Relaxed structures from a DFT study of these cases, among others:
- the reaction HF(g) → HF(surface, split or whole) on α-cristobalite SiO2(101) with 4.9 F per nm², after adsorbing 0.6 HF per nm²
- the removal of one surface atom as SiF4(g) on α-cristobalite SiO2(101) with 4.9 F per nm², after adsorbing 0.6 HF per nm²
- the reaction HF(g) → HF(surface, split or whole) on α-cristobalite SiO2(101) with 4.9 F per nm², after adsorbing 1.2 HF per nm²
- the removal of one surface atom as SiF4(g) on α-cristobalite SiO2(101) with 4.9 F per nm², after adsorbing 1.2 HF per nm²
- the removal of one surface atom as H2O(g) on α-cristobalite SiO2(101) with 4.9 F per nm², after adsorbing 1.2 HF per nm²
- the reaction HF(g) → HF(surface, split or whole) on α-cristobalite SiO2(101) with 4.9 F per nm², after adsorbing 2.5 HF per nm²
- the removal of one surface atom as SiF4(g) on α-cristobalite SiO2(101) with 4.9 F per nm², after adsorbing 2.5 HF per nm²
- the removal of one surface atom as H2O(g) on α-cristobalite SiO2(101) with 4.9 F per nm², after adsorbing 2.5 HF per nm²

They can include metastable forms and reference structures, such as a clean host or a free molecule. Learned potentials proposed many of the starting structures, and made any amorphous part.

The starting surface (F8H8O56Si32), relaxed in r2SCAN+rVV10 with the first 40 atoms held:
104
Lattice="12.8567 0 0 -2.0524 12.6918 0 0 0 28" pbc="T T F"
H 7.08 2.814 2
H 3.353 5.987 2
H -0.375 9.16 2
H 8.755 12.333 2
H 1.73 0.184 2.474
H 10.859 3.357 2.474
H 7.132 6.53 2.474
H 3.405 9.703 2.474
O 5.86 1.102 3.332
O 2.133 4.275 3.332
O 11.262 7.448 3.332
O 7.535 10.621 3.332
Si 6.589 2.542 3.355
Si 2.862 5.715 3.355
Si -0.866 8.888 3.355
Si 8.264 12.061 3.355
Si 2.254 0.295 3.843
O 9.267 0.518 3.773
Si 11.383 3.467 3.843
O 5.539 3.691 3.773
Si 7.656 6.64 3.843
O 1.812 6.864 3.773
Si 3.929 9.813 3.843
O 10.941 10.037 3.773
O 0 2.816 3.898
O 9.129 5.989 3.898
O 5.402 9.162 3.898
O 1.675 12.335 3.898
Si 5.232 0.017 4.345
O 2.383 1.84 4.29
Si 1.505 3.19 4.345
O 11.512 5.013 4.29
Si 10.634 6.363 4.345
O 7.785 8.186 4.29
Si 6.907 9.536 4.345
O 4.058 11.358 4.29
O 7.806 2.577 4.414
O 4.078 5.75 4.414
O 0.351 8.923 4.414
O 9.481 12.096 4.414
Si 9.104 1.719 4.845
Si 5.376 4.892 4.845
Si 1.649 8.064 4.845
Si 10.779 11.238 4.845
O 10.408 2.674 4.865
O 6.68 5.846 4.865
O 2.953 9.02 4.865
O -0.774 12.193 4.865
O 5.263 0.646 5.833
O 1.535 3.82 5.833
O 10.665 6.993 5.833
O 6.938 10.166 5.833
O 8.903 1.125 6.331
O 5.174 4.298 6.331
O 1.448 7.47 6.331
O 10.577 10.644 6.331
Si 4.708 0.372 7.323
O 0.241 2.109 7.317
Si 0.982 3.545 7.323
O 9.369 5.282 7.315
Si 10.111 6.718 7.322
O 5.639 8.455 7.314
Si 6.382 9.89 7.322
O 1.912 11.63 7.319
O 3.664 1.531 7.732
O -0.064 4.702 7.733
O 9.066 7.875 7.732
O 5.338 11.049 7.731
Si 9.512 1.279 7.821
Si 5.785 4.452 7.821
Si 2.057 7.624 7.821
Si -1.67 10.797 7.821
O 10.983 0.62 7.89
O 7.255 3.792 7.887
O 3.528 6.964 7.89
O -0.2 10.136 7.89
O 9.656 2.833 8.237
O 5.93 6.006 8.235
O 2.202 9.178 8.236
O -1.525 12.351 8.236
Si 12.492 0.994 8.308
Si 8.763 4.167 8.306
Si 5.036 7.34 8.307
Si 1.308 10.512 8.309
O 5.922 0.41 8.384
O 2.196 3.585 8.384
O 11.324 6.755 8.385
O 7.595 9.927 8.385
O 8.528 0.505 8.833
Si 3.501 2.736 8.796
O 4.803 3.679 8.834
Si -0.227 5.907 8.796
O 1.073 6.852 8.833
Si 8.901 9.08 8.796
O 10.201 10.025 8.833
Si 5.175 12.253 8.795
F 12.53 1.561 9.773
F 8.799 4.736 9.771
F 5.076 7.908 9.771
F 1.345 11.077 9.774
F 3.293 2.146 10.232
F -0.434 5.319 10.232
F 8.696 8.491 10.232
F 4.968 11.665 10.231

The surface at one coverage (F9H9O56Si32), relaxed in r2SCAN+rVV10 with the first 40 atoms held:
106
Lattice="12.8567 0 0 -2.0524 12.6918 0 0 0 28" pbc="T T F"
H 7.08 2.814 2
H 3.353 5.987 2
H -0.375 9.16 2
H 8.755 12.333 2
H 1.73 0.184 2.474
H 10.859 3.357 2.474
H 7.132 6.53 2.474
H 3.405 9.703 2.474
O 5.86 1.102 3.332
O 2.133 4.275 3.332
O 11.262 7.448 3.332
O 7.535 10.621 3.332
Si 6.589 2.542 3.355
Si 2.862 5.715 3.355
Si -0.866 8.888 3.355
Si 8.264 12.061 3.355
Si 2.254 0.295 3.843
O 9.267 0.518 3.773
Si 11.383 3.467 3.843
O 5.539 3.691 3.773
Si 7.656 6.64 3.843
O 1.812 6.864 3.773
Si 3.929 9.813 3.843
O 10.941 10.037 3.773
O 0 2.816 3.898
O 9.129 5.989 3.898
O 5.402 9.162 3.898
O 1.675 12.335 3.898
Si 5.232 0.017 4.345
O 2.383 1.84 4.29
Si 1.505 3.19 4.345
O 11.512 5.013 4.29
Si 10.634 6.363 4.345
O 7.785 8.186 4.29
Si 6.907 9.536 4.345
O 4.058 11.358 4.29
O 7.806 2.577 4.414
O 4.078 5.75 4.414
O 0.351 8.923 4.414
O 9.481 12.096 4.414
Si 9.104 1.719 4.845
Si 5.377 4.892 4.845
Si 1.651 8.066 4.845
O 10.406 2.675 4.865
O 6.682 5.846 4.866
O 2.954 9.021 4.864
Si 10.776 11.235 4.851
O -0.776 12.191 4.863
O 5.253 0.648 5.833
O 1.519 3.823 5.833
O 10.676 6.978 5.836
O 6.945 10.168 5.83
O 8.899 1.128 6.329
O 5.171 4.306 6.332
O 1.47 7.477 6.336
O 10.566 10.642 6.334
Si 4.65 0.401 7.309
O 0.141 2.186 7.332
Si 0.932 3.595 7.319
O 9.355 5.276 7.35
Si 10.093 6.707 7.309
Si 6.379 9.961 7.323
O 1.808 11.684 7.3
O 5.687 8.502 7.391
F 9.012 7.817 7.59
O 5.259 11.092 7.632
O 3.632 1.594 7.686
O -0.08 4.794 7.701
Si 9.474 1.275 7.833
Si 5.759 4.473 7.829
Si 2.053 7.682 7.832
Si -1.719 10.834 7.834
O 10.943 0.614 7.931
O 7.224 3.802 7.922
O -0.259 10.15 7.943
O 3.532 7.047 7.954
O 5.915 6.026 8.236
O 2.173 9.245 8.213
O -1.536 12.409 8.177
Si 12.454 1.028 8.312
O 9.622 2.827 8.257
Si 8.736 4.163 8.338
Si 1.252 10.558 8.309
O 5.838 0.411 8.403
O 2.138 3.613 8.393
O 11.273 6.818 8.394
Si 5.057 7.38 8.35
O 7.552 10.151 8.391
Si 5.108 12.251 8.749
O 8.453 0.514 8.814
Si 3.455 2.77 8.778
O 4.749 3.724 8.835
Si -0.258 5.982 8.784
O 1.041 6.93 8.836
O 10.152 10.121 8.873
Si 8.685 10.026 9.526
F 12.52 1.567 9.786
F 8.779 4.725 9.805
F 5.131 7.901 9.836
F 1.33 11.127 9.773
F 3.26 2.148 10.202
F -0.457 5.368 10.211
F 4.937 11.592 10.163
O 8.605 8.654 10.359
F 8.485 11.276 10.471
H 7.921 8.537 11.021

The surface at one coverage (F10H10O56Si32), relaxed in r2SCAN+rVV10 with the first 40 atoms held:
108
Lattice="12.8567 0 0 -2.0524 12.6918 0 0 0 28" pbc="T T F"
H 7.08 2.814 2
H 3.353 5.987 2
H -0.375 9.16 2
H 8.755 12.333 2
H 1.73 0.184 2.474
H 10.859 3.357 2.474
H 7.132 6.53 2.474
H 3.405 9.703 2.474
O 5.86 1.102 3.332
O 2.133 4.275 3.332
O 11.262 7.448 3.332
O 7.535 10.621 3.332
Si 6.589 2.542 3.355
Si 2.862 5.715 3.355
Si -0.866 8.888 3.355
Si 8.264 12.061 3.355
Si 2.254 0.295 3.843
O 9.267 0.518 3.773
Si 11.383 3.467 3.843
O 5.539 3.691 3.773
Si 7.656 6.64 3.843
O 1.812 6.864 3.773
Si 3.929 9.813 3.843
O 10.941 10.037 3.773
O 0 2.816 3.898
O 9.129 5.989 3.898
O 5.402 9.162 3.898
O 1.675 12.335 3.898
Si 5.232 0.017 4.345
O 2.383 1.84 4.29
Si 1.505 3.19 4.345
O 11.512 5.013 4.29
Si 10.634 6.363 4.345
O 7.785 8.186 4.29
Si 6.907 9.536 4.345
O 4.058 11.358 4.29
O 7.806 2.577 4.414
O 4.078 5.75 4.414
O 0.351 8.923 4.414
O 9.481 12.096 4.414
Si 9.104 1.719 4.839
Si 5.376 4.894 4.843
Si 1.651 8.065 4.847
O 10.405 2.676 4.865
O 6.681 5.847 4.866
O 2.954 9.021 4.864
Si 10.777 11.235 4.851
O -0.775 12.191 4.863
O 5.269 0.657 5.828
O 1.55 3.84 5.823
O 10.609 6.951 5.844
O 6.955 10.179 5.826
O 8.906 1.099 6.312
O 5.17 4.311 6.331
O 1.476 7.482 6.341
O 10.589 10.646 6.344
Si 4.694 0.411 7.313
O 0.198 2.218 7.334
Si 0.996 3.622 7.321
Si 6.433 9.998 7.336
O 1.878 11.681 7.316
Si 10.183 6.775 7.392
O 5.835 8.513 7.478
O 9.461 5.357 7.626
O 3.663 1.587 7.698
O -0.01 4.815 7.713
F 9.137 7.916 7.693
O 5.287 11.098 7.655
Si 9.53 1.266 7.792
O 7.301 3.818 7.802
Si 5.822 4.465 7.802
O 3.636 7.075 7.823
Si 2.139 7.676 7.807
Si -1.645 10.869 7.82
O 11.005 0.607 7.853
O -0.201 10.163 7.927
O -1.457 12.446 8.133
O 9.698 2.822 8.177
O 5.981 6.011 8.236
O 2.234 9.238 8.204
Si 12.501 1.044 8.278
O 11.513 6.977 8.265
Si 1.314 10.548 8.312
O 5.898 0.451 8.39
O 2.222 3.643 8.374
Si 8.775 4.122 8.381
Si 5.128 7.367 8.352
O 7.631 10.279 8.368
O 8.521 0.521 8.802
Si 3.521 2.781 8.776
O 4.848 3.693 8.828
Si -0.145 6.033 8.77
Si 5.156 12.283 8.751
O 1.22 6.881 8.863
O 10.226 10.217 8.916
Si 8.745 10.349 9.503
F 12.519 1.549 9.765
F 1.379 11.101 9.781
F 8.642 4.364 9.931
F 5.086 7.833 9.852
F 3.309 2.179 10.207
F -0.435 5.431 10.186
F 4.984 11.648 10.175
F 8.618 11.702 10.287
O 9.777 6.776 10.447
F 8.486 9.215 10.561
H 9.276 7.511 10.809
H 9.516 6.01 10.964

The surface at one coverage (F12H12O56Si32), relaxed in r2SCAN+rVV10 with the first 40 atoms held:
112
Lattice="12.8567 0 0 -2.0524 12.6918 0 0 0 28" pbc="T T F"
H 7.08 2.814 2
H 3.353 5.987 2
H -0.375 9.16 2
H 8.755 12.333 2
H 1.73 0.184 2.474
H 10.859 3.357 2.474
H 7.132 6.53 2.474
H 3.405 9.703 2.474
O 5.86 1.102 3.332
O 2.133 4.275 3.332
O 11.262 7.448 3.332
O 7.535 10.621 3.332
Si 6.589 2.542 3.355
Si 2.862 5.715 3.355
Si -0.866 8.888 3.355
Si 8.264 12.061 3.355
Si 2.254 0.295 3.843
O 9.267 0.518 3.773
Si 11.383 3.467 3.843
O 5.539 3.691 3.773
Si 7.656 6.64 3.843
O 1.812 6.864 3.773
Si 3.929 9.813 3.843
O 10.941 10.037 3.773
O 0 2.816 3.898
O 9.129 5.989 3.898
O 5.402 9.162 3.898
O 1.675 12.335 3.898
Si 5.232 0.017 4.345
O 2.383 1.84 4.29
Si 1.505 3.19 4.345
O 11.512 5.013 4.29
Si 10.634 6.363 4.345
O 7.785 8.186 4.29
Si 6.907 9.536 4.345
O 4.058 11.358 4.29
O 7.806 2.577 4.414
O 4.078 5.75 4.414
O 0.351 8.923 4.414
O 9.481 12.096 4.414
Si 9.095 1.717 4.858
O 10.443 2.624 4.868
Si 5.368 4.89 4.858
O 6.716 5.797 4.868
Si 1.64 8.063 4.858
O 2.988 8.97 4.868
Si 10.77 11.236 4.858
O -0.739 12.143 4.868
O 5.302 0.622 5.833
O 1.575 3.795 5.833
O 10.704 6.968 5.833
O 6.977 10.141 5.833
H 11.649 1.79 6.205
H 7.922 4.963 6.205
H 4.195 8.136 6.205
H 0.468 11.309 6.206
O 8.93 1.128 6.336
O 5.203 4.301 6.336
O 1.476 7.474 6.336
O 10.605 10.647 6.336
O 12.437 1.31 6.491
O 8.71 4.483 6.491
O 4.983 7.656 6.491
O 1.256 10.829 6.491
Si 5.287 0.921 7.419
Si 1.56 4.094 7.419
Si 10.689 7.267 7.419
Si 6.962 10.44 7.419
Si 8.271 0.64 7.727
O 4.366 2.211 7.694
Si 4.544 3.813 7.727
O 0.639 5.384 7.694
Si 0.817 6.986 7.727
O 9.769 8.557 7.694
Si 9.946 10.159 7.727
O 6.041 11.73 7.694
O 6.794 1.271 7.909
O 3.067 4.444 7.909
O -0.661 7.617 7.909
O 8.469 10.79 7.909
F 1.292 0.333 8.049
Si 0.171 1.455 7.981
F 10.422 3.507 8.049
Si 9.301 4.628 7.981
F 6.695 6.679 8.049
Si 5.574 7.801 7.981
F 2.967 9.852 8.05
Si 1.846 10.974 7.981
O 0.93 2.854 8.23
O 10.059 6.027 8.23
O 6.332 9.2 8.23
O 2.605 12.373 8.23
O 9.235 1.091 8.924
O 5.507 4.264 8.924
O 1.78 7.437 8.924
O 10.91 10.61 8.924
O 11.929 1.167 9.108
O 8.202 4.339 9.108
O 4.474 7.513 9.108
O 0.747 10.686 9.108
Si 10.523 1.118 9.879
Si 6.796 4.291 9.879
Si 3.069 7.463 9.879
Si -0.658 10.636 9.879
F 10.405 2.366 10.817
F 6.788 3.002 10.769
F 6.678 5.539 10.816
F 3.061 6.172 10.767
F 2.95 8.71 10.818
F -0.667 9.345 10.768
F -0.777 11.883 10.818
F 8.463 12.52 10.769

The surface at one coverage (F14H14O56Si32), relaxed in r2SCAN+rVV10 with the first 40 atoms held:
116
Lattice="12.8567 0 0 -2.0524 12.6918 0 0 0 28" pbc="T T F"
H 7.08 2.814 2
H 3.353 5.987 2
H -0.375 9.16 2
H 8.755 12.333 2
H 1.73 0.184 2.474
H 10.859 3.357 2.474
H 7.132 6.53 2.474
H 3.405 9.703 2.474
O 5.86 1.102 3.332
O 2.133 4.275 3.332
O 11.262 7.448 3.332
O 7.535 10.621 3.332
Si 6.589 2.542 3.355
Si 2.862 5.715 3.355
Si -0.866 8.888 3.355
Si 8.264 12.061 3.355
Si 2.254 0.295 3.843
O 9.267 0.518 3.773
Si 11.383 3.467 3.843
O 5.539 3.691 3.773
Si 7.656 6.64 3.843
O 1.812 6.864 3.773
Si 3.929 9.813 3.843
O 10.941 10.037 3.773
O 0 2.816 3.898
O 9.129 5.989 3.898
O 5.402 9.162 3.898
O 1.675 12.335 3.898
Si 5.232 0.017 4.345
O 2.383 1.84 4.29
Si 1.505 3.19 4.345
O 11.512 5.013 4.29
Si 10.634 6.363 4.345
O 7.785 8.186 4.29
Si 6.907 9.536 4.345
O 4.058 11.358 4.29
O 7.806 2.577 4.414
O 4.078 5.75 4.414
O 0.351 8.923 4.414
O 9.481 12.096 4.414
Si 9.105 1.718 4.849
Si 1.646 8.063 4.85
O 10.409 2.675 4.865
Si 5.375 4.889 4.85
O 6.682 5.842 4.866
O 2.951 9.017 4.866
Si 10.773 11.233 4.851
O -0.776 12.189 4.867
O 5.287 0.686 5.812
O 1.534 3.816 5.837
O 10.705 7.024 5.816
O 6.92 10.18 5.825
O 8.919 1.136 6.34
O 5.171 4.3 6.342
O 1.441 7.47 6.343
O 10.552 10.631 6.335
Si 4.707 0.441 7.288
O 0.228 2.114 7.344
Si 0.934 3.556 7.304
O 9.489 5.29 7.318
Si 10.066 6.793 7.272
Si 6.359 10.022 7.337
O 1.896 11.72 7.315
O 5.624 8.577 7.402
F 8.84 7.779 7.451
F 3.632 1.572 7.558
F -0.162 4.652 7.62
O 5.253 11.176 7.652
Si 9.514 1.29 7.839
O 7.327 3.868 7.82
Si 5.847 4.51 7.797
Si 2.096 7.691 7.802
O -0.155 10.157 7.793
Si -1.642 10.786 7.798
O 10.979 0.616 7.926
O 3.551 7 7.881
O 2.274 9.261 8.139
O 9.695 2.846 8.243
O 5.975 6.078 8.156
O -1.514 12.346 8.207
Si 12.492 0.977 8.329
H 2.946 3.381 8.299
Si 8.83 4.195 8.294
Si 5.06 7.393 8.32
Si 1.329 10.555 8.269
O 5.874 0.554 8.381
O 2.069 3.77 8.437
H -0.843 6.893 8.433
H 8.372 9.841 8.382
O 7.5 10.248 8.439
O 11.082 7.152 8.461
O 8.483 0.575 8.841
Si 5.118 12.342 8.767
O 4.914 3.741 8.869
O 1.091 7.015 8.887
O 10.296 9.989 8.861
F 1.334 11.075 9.748
F 12.558 1.525 9.799
F 8.831 4.784 9.755
F 5.046 7.832 9.828
H 2.121 4.655 9.899
F 4.865 11.717 10.179
F 3.991 1.989 10.449
Si 5.012 3.187 10.401
H 9.86 7.296 10.45
Si 10.514 9.408 10.371
Si 1.207 6.571 10.452
F -0.804 9.086 10.533
F 6.459 2.629 10.645
O 2.194 5.312 10.626
O 9.564 8.171 10.717
F -0.26 6.23 10.898
F 1.758 7.745 11.322
H 3.872 4.797 11.427
F 10.165 10.575 11.355
O 4.708 4.31 11.487

The surface at one coverage (F16H16O56Si32), relaxed in r2SCAN+rVV10 with the first 40 atoms held:
120
Lattice="12.8567 0 0 -2.0524 12.6918 0 0 0 28" pbc="T T F"
H 7.08 2.814 2
H 3.353 5.987 2
H -0.375 9.16 2
H 8.755 12.333 2
H 1.73 0.184 2.474
H 10.859 3.357 2.474
H 7.132 6.53 2.474
H 3.405 9.703 2.474
O 5.86 1.102 3.332
O 2.133 4.275 3.332
O 11.262 7.448 3.332
O 7.535 10.621 3.332
Si 6.589 2.542 3.355
Si 2.862 5.715 3.355
Si -0.866 8.888 3.355
Si 8.264 12.061 3.355
Si 2.254 0.295 3.843
O 9.267 0.518 3.773
Si 11.383 3.467 3.843
O 5.539 3.691 3.773
Si 7.656 6.64 3.843
O 1.812 6.864 3.773
Si 3.929 9.813 3.843
O 10.941 10.037 3.773
O 0 2.816 3.898
O 9.129 5.989 3.898
O 5.402 9.162 3.898
O 1.675 12.335 3.898
Si 5.232 0.017 4.345
O 2.383 1.84 4.29
Si 1.505 3.19 4.345
O 11.512 5.013 4.29
Si 10.634 6.363 4.345
O 7.785 8.186 4.29
Si 6.907 9.536 4.345
O 4.058 11.358 4.29
O 7.806 2.577 4.414
O 4.078 5.75 4.414
O 0.351 8.923 4.414
O 9.481 12.096 4.414
Si 9.1 1.72 4.855
O 10.407 2.675 4.865
Si 5.373 4.895 4.851
O 6.679 5.849 4.863
Si 1.646 8.067 4.853
O 2.951 9.022 4.863
Si 10.772 11.236 4.852
O -0.78 12.195 4.867
O 5.317 0.601 5.846
O 6.991 10.113 5.846
O 1.578 3.769 5.853
O 10.72 6.92 5.855
O 10.527 10.676 6.349
O 8.892 1.191 6.37
O 5.156 4.372 6.365
O 1.435 7.531 6.362
F 3.05 2.158 7.265
Si 1.801 3.128 7.312
F -0.728 5.244 7.293
Si 10.94 6.288 7.321
F 8.393 8.476 7.325
Si 7.199 9.513 7.325
Si 3.381 12.684 7.338
F 4.655 11.749 7.397
O 7.432 4.055 7.619
O 3.715 7.235 7.623
O -0.055 10.303 7.588
O 2.069 11.812 7.629
O 11.145 0.868 7.675
O 0.525 2.248 7.725
Si 9.613 1.374 7.805
Si 5.913 4.583 7.779
O 9.613 5.512 7.775
Si 2.18 7.715 7.786
O 5.868 8.74 7.772
Si -1.574 10.811 7.771
O 5.979 6.131 8.235
O 5.643 1.223 8.337
O 9.66 2.91 8.293
O 11.352 7.479 8.297
O 2.197 9.243 8.3
O 7.595 10.736 8.272
O -1.529 12.349 8.265
Si 12.575 1.032 8.378
O 2.114 4.271 8.375
Si 8.819 4.274 8.407
Si 5.109 7.473 8.397
Si 1.333 10.594 8.367
O 8.865 0.469 8.921
O 5.153 3.73 8.918
O 1.446 6.778 8.881
O 10.549 9.907 8.897
Si 5.198 2.231 9.487
Si 1.795 5.35 9.525
Si 10.953 8.467 9.493
Si 7.214 11.705 9.491
F 0.969 10.984 9.842
F 12.379 1.375 9.914
F 8.487 4.591 9.912
F 4.803 7.775 9.908
F 3.768 1.891 10.072
F 3.539 11.698 10.053
H 4.46 11.494 10.208
F 3.113 5.445 10.385
F 11.063 5.541 10.416
O 9.697 7.911 10.374
H 8.275 8.437 10.412
F -0.639 8.604 10.416
F 7.363 8.76 10.367
O 5.983 11.142 10.392
F 8.507 11.843 10.381
O 0.581 4.881 10.488
H -0.849 5.301 10.479
F 6.209 2.146 10.68
H 9.833 7.003 10.692
H 6.129 10.239 10.715
H 0.794 4.046 11.007
H 0.762 1.963 11.345
H 2.22 2.429 11.446
O 1.316 2.684 11.665
